Computed values

We ran HSE06 on the (001) surface of W4AlSe8 (F-43m) (15.2 Å film) and found that its work function is 4.7 eV.

When the (0001) surface of Mg3YCu3 (P63/m) (6.5 Å film) is calculated with r2SCAN, the work function is 3.7 eV.

We ran r2SCAN on Ag1 Au2 Ca1 Zn2(10-10) (#164) (t_film = 7.7 Å) and found that its work function is 4.4 eV.

We ran LDA on a (0001)-oriented slab of Ba1 Pb3 (~14 Å thick) and found that its work function is 3.4 eV.

We ran HSE06 on a (110)-oriented slab of Ga1 Pd1 Rh1 Zn1 (~8 Å thick, outermost Ga replaced by Al) and found that its work function is 4.8 eV.

When titanium monoaluminide(010) (#51) (t_film = 9.7 Å) is calculated with mBEEF, the work function is 4.1 eV.

We ran HISS on Al5 Pt4 Rh1(101) (#83) (t_film = 11.3 Å) and found that its work function is 4.7 eV.

When C2 Sc2 V1(110) (#15) (t_film = 9.1 Å) is calculated with r2SCAN, the work function is 2.6 eV.

When the (001) surface of Pd2InSb (P21/c) (6.1 Å film) is calculated with r2SCAN, the work function is 4.3 eV.

When the (110) surface of NiSn6Bi (C2/m) (10.3 Å film) is calculated with r2SCAN, the work function is 4.3 eV.

When Mo2 N4 Nb1 Ti1(11-20) (#187) (t_film = 4.3 Å) is calculated with HISS, the work function is 3.8 eV.

We ran HISS+SOC on Pd1 Sb1 Sr1(11-20) (#187) (t_film = 4.5 Å) and found that its work function is 4.3 eV.